First-principles data

* AlB2-type thorium disilicide, spin-orbit: if heavy: Eliashberg theory (on r2SCAN's linear response, with PBEsol's spin-orbit correction) coherence length ξ of the defect-free superconductor from r2SCAN, with any correction for spin-orbit interaction 1184 nm, electron–phonon coupling constant times mean square phonon energy (r2SCAN, including any spin–orbit correction) 361 meV²